## rhombohedral WO<sub>2</sub> (tungsten(IV) oxide) (R3m)
optB88-vdW results
lowest q = 0 optical phonon frequency ν<sub>opt</sub> (minus sign if imaginary): 485.1 cm^-1

## rhombohedral BaAuZnIn (R3m)
PBEsol results
remark: without LO-TO splitting
highest Γ-point phonon frequency: 166 cm^-1

## rhombohedral Y<sub>5</sub>AlSb<sub>6</sub> (R3), at the lattice parameters of In<sub>5</sub>AlSb<sub>6</sub>
HSE06 results
calculated E<sub>g</sub>: 1.56 eV

## CdZn3S4 (P-4m2)
r2SCAN results
E<sub>f</sub>: -0.94 eV/atom

## Y2Cu2Te (P-6m2)
r²SCAN+rVV10 results
E<sub>f</sub>: -0.80 eV/atom

## monoclinic TaPt<sub>5</sub> (P2/m)
HSE12s results
calculated E<sub>g</sub>: 0.00 eV

## tetragonal Mg<sub>5</sub>S<sub>4</sub>Te (I-4m2), (001)-plane biaxial strain: +2%
PBEsol results
remark: without LO-TO splitting
highest Γ-point phonon frequency: 364 cm^-1

## In2AlGaS4 (C2)
WC results
average electron effective mass: 0.24 m₀

## tetragonal CuGa<sub>2</sub>AsTe<sub>2</sub> (I-4m2)
r2SCAN results
remark: doubtful
lattice contribution to the c-axis thermal conductivity at 300 K: 9.723 W/m·K

## BaMgCuAs2 (I-4m2)
PET-OMAD-S (machine-learned potential) results
mean atomic volume: 22.2 Å³/atom

## hexagonal ZrTiB<sub>4</sub> (P6/mmm)
PET-MAD-S 1.6 (machine-learned potential) results
mean atomic volume: 9.4 Å³/atom

## GaN (gallium(III) nitride), under uniaxial strain of +2.4% in the [1-100] direction, other dimensions fixed
r2SCAN results
avg. NN distance r<sub>NN</sub>: 1.964 angstrom
shortest Ga nearest-neighbour distance: 1.964 angstrom
maximum distance from Ga to its first-shell neighbors: 1.973 angstrom